Relaxed structures from a DFT study of Be on Ga's site next to a vacancy of N in GaN (P63mc)

They can include metastable forms and reference structures, such as a clean host or a free molecule. Learned potentials proposed many of the starting structures, and made any amorphous part.

A periodic cell (BeGa77N77), relaxed in r2SCAN:
155
Lattice="11.1433 -2.7573 5.1844 -1.5919 -8.2718 10.3687 6.3676 -5.5145 -10.3687" pbc="T T T"
N 7.936 -6.386 -8.415
Ga 6.37 -7.347 -7.779
N 6.372 -7.353 -5.823
N 9.559 -7.345 -5.822
N 12.77 -7.342 -5.817
N 4.788 -4.589 -5.805
Ga 6.366 -9.194 -5.187
Ga 4.781 -6.435 -5.179
Ga 7.962 -6.435 -5.179
Ga 11.164 -6.432 -5.187
N 6.362 -9.195 -3.233
N 9.554 -9.19 -3.234
N 12.744 -9.186 -3.232
N 15.945 -9.143 -3.233
N 4.777 -6.435 -3.225
N 7.962 -6.437 -3.224
N 11.165 -6.435 -3.231
N 3.183 -3.674 -3.224
N 6.368 -3.675 -3.201
Ga 4.77 -10.12 -2.595
Ga 7.959 -10.109 -2.595
Ga 11.148 -10.105 -2.594
Ga 14.345 -10.084 -2.597
Ga 6.368 -7.361 -2.584
Ga 9.563 -7.353 -2.592
Ga 12.767 -7.35 -2.596
Ga 16.009 -7.303 -2.577
Ga 4.771 -4.597 -2.579
Ga 7.962 -4.6 -2.58
N 6.247 -12.799 -0.632
N 4.774 -10.249 -0.633
N 7.956 -10.11 -0.644
N 11.143 -10.107 -0.64
N 14.334 -10.104 -0.642
N 3.194 -7.389 -0.632
N 6.356 -7.387 -0.629
N 9.552 -7.354 -0.639
N 12.743 -7.35 -0.641
N 4.765 -4.597 -0.627
N 7.952 -4.607 -0.628
N 11.142 -4.596 -0.639
N 3.157 -1.813 -0.628
Be 4.774 -11.95 -0.462
Ga 7.883 -11.947 -0.013
Ga 11.119 -11.947 -0.003
Ga 14.322 -11.946 -0.005
Ga 3.218 -9.255 -0.014
Ga 6.329 -9.255 -0.012
Ga 9.543 -9.196 -0.003
Ga 12.737 -9.191 -0.001
Ga 7.948 -6.454 0.003
Ga 4.772 -6.446 0.002
Ga 11.144 -6.436 -0.002
Ga 14.329 -6.43 0.006
Ga 3.172 -3.662 0.003
Ga 6.361 -3.677 0.005
Ga 9.546 -3.681 0.001
Ga 1.554 -0.857 -0.011
N 14.321 -11.952 1.95
N 9.545 -14.702 1.958
N 7.902 -11.95 1.952
N 11.12 -11.95 1.952
N 3.212 -9.236 1.951
N 6.338 -9.235 1.952
N 9.543 -9.196 1.952
N 12.735 -9.196 1.954
N 1.603 -6.447 1.952
N 4.773 -6.437 1.956
N 7.947 -6.448 1.958
N 11.141 -6.438 1.952
N 3.176 -3.661 1.958
N 6.364 -3.676 1.958
N 9.547 -3.679 1.954
Ga 9.52 -12.865 2.589
Ga 12.723 -12.867 2.588
Ga 6.279 -12.818 2.608
Ga 4.775 -10.208 2.608
Ga 7.951 -10.113 2.59
Ga 11.139 -10.112 2.591
Ga 14.328 -10.118 2.597
Ga 3.196 -7.378 2.589
Ga 6.353 -7.375 2.591
Ga 9.548 -7.356 2.592
Ga 12.734 -7.356 2.595
Ga 1.595 -4.601 2.59
Ga 4.771 -4.593 2.592
Ga 7.957 -4.599 2.595
Ga 11.141 -4.597 2.592
Ga 3.169 -1.815 2.592
Ga 6.367 -1.835 2.597
N 9.547 -12.864 4.543
N 12.735 -12.868 4.539
N 1.592 -10.109 4.545
N 7.961 -10.109 4.545
N 11.145 -10.112 4.544
N 3.188 -7.358 4.543
N 9.554 -7.351 4.545
N 12.738 -7.362 4.548
N 6.374 -7.348 4.546
N 1.594 -4.597 4.544
N 4.783 -4.591 4.546
N 11.145 -4.596 4.542
N 14.446 -15.557 4.552
N 6.358 -12.862 4.563
N 4.778 -10.119 4.563
N 7.985 -4.569 4.551
Ga 12.808 -14.705 5.171
Ga 11.148 -11.953 5.178
Ga 4.777 -11.947 5.226
Ga 7.96 -11.947 5.187
Ga 3.182 -9.192 5.19
Ga 6.373 -9.186 5.187
Ga 9.555 -9.19 5.182
Ga 12.747 -9.208 5.182
Ga 1.592 -6.437 5.18
Ga 4.778 -6.431 5.184
Ga 7.969 -6.416 5.18
Ga 11.147 -6.43 5.182
Ga 3.187 -3.673 5.181
Ga 6.381 -3.668 5.181
Ga 9.589 -3.615 5.171
N 12.793 -14.708 7.135
N 7.96 -11.951 7.14
N 11.151 -11.954 7.134
N 3.181 -9.189 7.143
N 6.368 -9.185 7.14
N 9.554 -9.19 7.136
N 1.587 -6.434 7.134
N 4.773 -6.431 7.139
N 7.967 -6.415 7.136
N 11.147 -6.429 7.136
Ga 9.557 -12.868 7.776
Ga 12.743 -12.871 7.774
Ga 1.585 -10.104 7.786
Ga 4.774 -10.102 7.788
Ga 7.959 -10.11 7.775
Ga 11.147 -10.113 7.771
Ga -0.01 -7.348 7.775
Ga 3.177 -7.348 7.782
Ga 6.371 -7.341 7.776
Ga 9.553 -7.348 7.771
N 4.765 -10.105 9.739
N 7.952 -10.113 9.725
N 11.144 -10.111 9.722
N 9.547 -7.351 9.722
N 3.145 -7.343 9.737
N 6.356 -7.348 9.73
Ga 11.142 -11.947 10.368
Ga 3.168 -9.183 10.372
Ga 6.363 -9.189 10.369
Ga 9.548 -9.193 10.353
N 11.14 -11.946 12.321
N 6.366 -9.192 12.321
N 9.547 -9.193 12.294
Ga 7.962 -10.108 12.959
